Calculated properties

crystal; space group; case; functional; γ_surf [J/m^2]
NbZr(210) surface; Pm3̄m; -; r²SCAN; 1.9
Li2Cd3Cl8; R-3m; (0001) surface; r²SCAN+rVV10; 0.1
Ga₂NiLi(111) surface; Fm3̄m; no spin; r²SCAN+rVV10; 1.2
BiPd₂Li(331) surface; Fm3̄m; -; r²SCAN; 0.7
Ca₅HO₄(101) surface; I4/m; -; r²SCAN+rVV10; 0.6
Th₃Si₂(110) surface; P4/mbm; -; r²SCAN; 1.5
Ni₄CsS₄(010) surface; Cmmm; no spin; GGA-PBE; 0.2
Al₄Sr(112) surface; I4/mmm; -; r²SCAN+rVV10; 0.9
Ce₂H₃N₃(101) surface; Pm; -; r²SCAN+rVV10; 0.8
PbF2; Fm-3m; (211) surface; r²SCAN; 0.4
InBa₂N(001) surface; Cmcm; -; r²SCAN+rVV10; 0.5
Pb₂TlCl₇(201̄) surface; C2/m; -; r²SCAN+rVV10; 0.2